First-principles data

DFT (PBEsol) predicts that the band of the Ta-Cl stretch of Cl bonded to Hf and Ta (mixed with the Ta-Cl stretch of Cl bonded to Ta; one mode per cell) at the reacting site after the step O-H* + TaCl5 → O-TaCl4* + HCl on hydroxylated monoclinic HfO2(-111), with 2.3 terminal OH and 2.3 bridging OH per nm² (1.3 nm² cell) (remark: not checked against measurements; the product may have lower forms; less sure, as it couples to atoms that were held; rough, from few k-points) has an in-plane IR intensity per cell (x + y) of 120 km/mol.
transition-state theory on r2SCAN on r2SCAN+rVV10 geometries gives one HF molecule in a-SiO₂ (normal density, bond-switching model) (remark: not checked against measurements; the glass is a bond-switching model; uncertain by an order of magnitude or more; a real film may be far more permeable) a base-10 logarithm of the dilute-gas permeability P in mol/(m s Pa) at 200 °C, median across 5 cells of -16.3, a base-10 logarithm of the dilute-gas permeability P in mol/(m s Pa) at 400 °C, median across 5 cells of -15.9 and a base-10 logarithm of the dilute-gas permeability P in mol/(m s Pa) at 900 °C, median across 5 cells of -15.4.